Calculated properties

Q: What does HSE06 give for a substitutional Gd impurity at the Mg site in ordered Mg₀.₅Zn₀.₅O (Pmc2₁, No. 26) (an ordered alloy) (remark: a further charge may be stable; this method missed its lab check)?
A: The highest stable charge q is 1 e and the lower limit of the stable charge states is 0.00 e.

Q: What does HSE06 give for a substitutional Ag impurity at the Ba site in rhombohedral BaTiO₃?
A: The highest stable charge q is 1 e and the lower limit of the stable charge states is -1 e.

Q: What does HSE06 give for a substitutional P impurity at the O site in yttrium aluminum garnet (Y₃Al₅O₁₂) (remark: a further charge may be stable; not checked against measurements)?
A: The highest stable charge q is 7 e.

Q: What does r2SCAN with HSE06 band edges give for a substitutional vanadium impurity at the In site in ordered In₀.₂₅Al₀.₇₅As (P4̄3m, No. 215) (an ordered alloy) (remark: a charge may not be stable; this method missed its lab check)?
A: The highest stable charge q is 1 e.